First-principles data

## TaN (P-62m), Cd on Ta's site, the lowest of the inequivalent sites
optB86b-vdW on r2SCAN geometries results
remark: not checked against measurements; may not be converged with the cell's size
solution energy of Cd relative to bulk Cd and bulk Ta: 4.17 eV

## (2×1)-reconstructed Si(100) surface with each dimer atom capped by a single Br, etch step (*Si)2(*SiBr)SiBr + MeOH(g) → (*Si)2(*SiBr)Si(OCH3) + HBr(g) (MeOH replacing Br), 1.18 nm² cell
HSE06-D3(BJ)//r2SCAN+rVV10 results
remark: not checked against measurements
adsorption energy ΔE_ads of the unreacted species (more negative = more strongly bound): -0.22 eV
energy of the separated products relative to the separated reactants: 0.25 eV
final-state energy relative to the separated reactants (products still adsorbed): 0.01 eV
E_des of the gaseous product: 0.24 eV

## ferroelectric orthorhombic HfO2, Mg-Zr pair (Mg_Hf–Zr_Hf), in its lowest form at each charge
HSE06 results
remark: not checked against measurements
change in defect formation energy at -1.5% volumetric strain under hydrostatic deformation, charge state 0: 58 meV
change in defect formation energy at +1.5% volumetric strain under hydrostatic deformation, charge state 0: -67 meV
change in defect formation energy at -2% biaxial strain in the (001) plane for charge state 0: -70 meV
change in defect formation energy at +2% biaxial strain in the (001) plane for charge state 0: -1 meV
change in defect formation energy at -1% strain under uniaxial stress along [100], charge state 0: -54 meV
change in defect formation energy at +1% strain under uniaxial stress along [100], charge state 0: 47 meV

## HF2⁻-induced rupture of the Si–Si bond in the model SiGe cluster Si(OH)3-Si(GeH3)3 in water, 3 further explicit waters, etchant at 1 mol/L, associative path
r2SCAN-D4/SMD//B3LYP-D4 results
remark: this method missed its lab check; the vibrations don't confirm a saddle
ΔG‡ of TS2 (Si–Si scission, 25 °C) measured from the separated reactants: 29.8 kJ/mol

## beta-Si3N4 (P63/m), interstitial Ag, charge 0, spin 1/2, about C3h symmetry, nucleus: Si with 4 N at 1.72 to 1.77 Å, 2.71 Å from the atom with the most spin, mean of 3 alike
PBEsol on HSE06 geometries results
net unpaired spin inside the atomic Voronoi polyhedron: 0.016 electrons

## beta-Ga2O3, C-Zn pair (C_O–Zn_Ga), charge 0, at a 3-fold site of O and a 4-fold site of Ga, C1 symmetry, local vibrational mode: the only one, mainly a stretch of O-C
r²SCAN results
remark: its lab check passed, but had no case like this; may lie within the host's longitudinal optical band
harmonic wavenumber ν̃: 833 1/cm
harmonic vibrational frequency with ¹⁸O substituted for ¹⁶O at an O site 1.48 Å from the defect C atom: 821 1/cm

## In-Ga-O in the amorphous phase (In:Ga at. ratio 1:5), Ga atom (bonded to 4 O; to 5 O without the defect; 2.22 Å from the defect) at an O vacancy holding one H (charge +1; as H on metal; the missing O was bonded to 3 Ga; nearest metals Ga at 1.9 Å, Ga at 2.2 Å, Ga at 2.5 Å, Ga at 3.4 Å and Ga at 3.4 Å)
HSE06 on r2SCAN geometries results
remark: such values missed their lab check; a learned potential made the glass; includes a lasting rearrangement of the glass
quadrupole interaction constant C_Q of the ⁷¹Ga nucleus: -23.7 MHz

## Ga-Zn-O in the amorphous phase (Ga:Zn at. ratio 1:1), O atom (neighbours Ga at 1.87 Å (which has 4 O), Ga at 1.90 Å (3 O), Zn at 2.05 Å (4 O); 2.06 Å from the defect) at an O vacancy (charge 0; the missing O was bonded to 2 Ga and 1 Zn; nearest metals Ga at 1.4 Å, Zn at 1.9 Å, Ga at 2.0 Å, Ga at 3.3 Å and Ga at 3.4 Å)
r²SCAN results
remark: not checked against measurements; a learned potential made the glass; with the core hole its sign may differ
initial-state O 1s core-level binding energy shift relative to the O average in the defect-free film: -0.14 eV
initial-state O 1s core-level binding energy shift relative to the same atom in the defect-free structure: 0.39 eV

## Hf-doped Σ13 (510)[001] symmetric tilt grain boundary in bcc Mo, one solute atom per 0.76 nm²
RPBE results
remark: only its sign in r2SCAN was checked against measurements
Rice-Wang embrittlement energy per solute atom, signed negative for embrittlers and positive for cohesion enhancers, solute at its lowest-energy site on either fracture surface: 0.23 eV

## [Ru(OH)4(H2O)2](aq) + C2H5NO2 ⇌ [Ru(C2H4NO2)(OH)3(H2O)](aq) + 2 H2O, ligand, in any protonation state: glycinate
PBE0-D3(BJ)/SMD//B3LYP-D4 with 12 explicit outer waters results
remark: not checked against measurements, and ωB97M-V/SMD's mean absolute error on binding constants is 2.5 log units
log10 equilibrium constant (25 °C): 4.4

## amorphous SiO2 with a surface OH density of 4.1 nm⁻², reaction (O)2Sn(NMe2)2* + H2O → (O)2Sn(NMe2)(OH)* + HNMe2 (co-reactant's ligand exchange; following O-H* + Sn(NMe2)4 → O-Sn(NMe2)3* + HNMe2 and then O-H* + O-Sn(NMe2)3* → (O)2Sn(NMe2)2* + HNMe2; the grafted Sn is bonded to two O of the surface), 1.45 nm² cell
transition-state theory on HSE06-D3(BJ)//r2SCAN+rVV10 results
remark: r2SCAN+rVV10 missed its lab check on barriers; one patch of a glass that a learned potential made; the products lie above the transition state
common logarithm of the reaction rate in s⁻¹ per open site under 1 Torr of reactant gas at 100 °C: 3.1
common logarithm of the reaction rate in s⁻¹ per open site under 1 Torr of reactant gas at 200 °C: 2.8
common logarithm of the reaction rate in s⁻¹ per open site under 1 Torr of reactant gas at 300 °C: 2.5
common logarithm of the reaction rate in s⁻¹ per open site under 1 Torr of reactant gas at 400 °C: 2.4
log10(k/s⁻¹) from the adsorbed state at 100 °C: 6.7
log10(k/s⁻¹) from the adsorbed state at 200 °C: 7.9

## In-Zn-O in the amorphous phase (In:Zn at. ratio 1:3), O atom (neighbours Zn at 2.01 Å (which has 4 O), Zn at 2.02 Å (4 O), In at 2.17 Å (5 O), In at 2.36 Å (5 O); 2.58 Å from the defect) at an O vacancy (charge +2; the missing O was bonded to 2 In and 2 Zn; nearest metals In at 2.4 Å, In at 2.5 Å, Zn at 2.5 Å, Zn at 2.9 Å and Zn at 2.9 Å), 1 eV broadening, energy scale calibrated to ZnO's measured peak
r2SCAN with half a core hole results
remark: not checked against measurements; a learned potential made the glass
σ_peak (O K-edge absorption, 1st of 3 peaks): 1.15 Mb
O K-edge absorption cross section at the 2nd of 3 peaks: 1.14 Mb
O K-edge XANES peak cross-section (peak 3 of 3): 0.45 Mb

## Ga-Zn-O in the amorphous phase (Ga:Zn at. ratio 1:2), H atom (of a hydroxyl; nearest O at 0.970 and 2.91 Å; its O has Ga at 2.02 Å (which has 4 O), Zn at 2.03 Å (4 O), Zn at 2.24 Å (5 O); H at 1.88 Å) at an O vacancy holding two H (charge +2; as one H on metal and a hydroxyl; the missing O was bonded to 1 Ga and 3 Zn; nearest metals Ga at 1.7 Å, Zn at 2.3 Å, Zn at 2.8 Å, Zn at 3.0 Å and Zn at 3.4 Å)
LAK on r2SCAN geometries results
remark: such values missed their lab check, which had only other elements; a learned potential made the glass
NQCC C_Q for ²H: 0.288 MHz
electric-field-gradient (EFG) asymmetry η: 0.02

## zinc segregated at the Cu(111)∥C-terminated 3C-SiC(-1-1-1) coincidence interface, one solute atom per 0.72 nm², matched at 13:9 surface cells, rotated by 13.9°, SiC strained by -1.4% and -1.4%
RPBE results
remark: the same calculation in r2SCAN missed its lab check; an idealized interface, with no sites tried inside the SiC; includes a transfer of charge that parted faces wouldn't have
Rice-Wang strengthening energy per solute atom (positive = strengthening, negative = embrittling), solute remaining on the SiC surface: -0.50 eV

## single Ir adatom at a close-packed step of V(110)
transition-state theory on RPBE with PBEsol's prefactor results
remark: the same calculation in r2SCAN+rVV10 missed its lab check on barriers
step-edge diffusion hop rate per path along the lower side of the step at 25 °C: 20000 s⁻¹
step-edge diffusion hop rate per path along the lower side of the step at 100 °C: 810000 s⁻¹
step-edge diffusion hop rate per path along the lower side of the step at 250 °C: 5.4e+07 s⁻¹
step-edge diffusion hop rate per path along the lower side of the step at 400 °C: 5.5e+08 s⁻¹

## cubic W (Im-3m), randomly distributed substitutional S on W sites, 3.0 per 100 lattice sites
PBEsol results
volumetric mass density: 19.2 g/cm3
volume dilatation referred to a perfect lattice of as many sites (uncertain by no less than 0.5 percentage points): -0.3 %